Calculated properties

ZrNbAs in I4/mmm, -0.8% biaxial strain in the (001) plane
functional: PBEsol
remark: without LO-TO splitting
maximum zone-center phonon frequency (no LO-TO splitting): 288 cm^-1

Zn2SeTe in I-42d, No. 122
functional: PET-OMAD-S (machine-learned potential)
remark: without LO-TO splitting
maximum zone-center phonon frequency (no LO-TO splitting): 212 cm^-1

MgTiCu4 in F-43m, No. 216
functional: PET-MAD-S 1.6 (machine-learned potential)
remark: without LO-TO splitting
maximum zone-center phonon frequency (no LO-TO splitting): 346 cm^-1

NiAs-type IrSn, +0.5% (11-20) biaxial strain
functional: SOGGA
remark: without LO-TO splitting
maximum zone-center phonon frequency (no LO-TO splitting): 181 cm^-1

In4PSb3 in R3m, No. 160
functional: HSE06
remark: without LO-TO splitting
maximum zone-center phonon frequency (no LO-TO splitting): 304 cm^-1

CdHg2Te3 in Cmc21, No. 36
functional: Stillinger-Weber (force field)
remark: without LO-TO splitting
maximum zone-center phonon frequency (no LO-TO splitting): 192 cm^-1

LaZnSn2 in P4/nmm, No. 129, in the YZnSn2 lattice
functional: r²SCAN
remark: without LO-TO splitting
maximum zone-center phonon frequency (no LO-TO splitting): 199 cm^-1

Mg4GaNbO8 in F-43m, No. 216
functional: PET-MAD-S 1.6 (machine-learned potential)
remark: without LO-TO splitting
maximum zone-center phonon frequency (no LO-TO splitting): 830 cm^-1

LaRhP in I41md, -0.8% uniaxial strain along [110]
functional: HSE06
remark: without LO-TO splitting
maximum zone-center phonon frequency (no LO-TO splitting): 324 cm^-1

Mn3Co4Sn in I4/mmm, No. 139
functional: PET-OMat-S (machine-learned potential)
remark: without LO-TO splitting
maximum zone-center phonon frequency (no LO-TO splitting): 282 cm^-1

L12 Pd3Sn in Pm-3m, +3% biaxial strain in the (110) plane
functional: r²SCAN
remark: without LO-TO splitting
maximum zone-center phonon frequency (no LO-TO splitting): 200 cm^-1

Mg2Zn2SSe3 in P3m1, No. 156, [11-20] axis strained uniaxially by +2%
functional: r²SCAN
remark: without LO-TO splitting
maximum zone-center phonon frequency (no LO-TO splitting): 370 cm^-1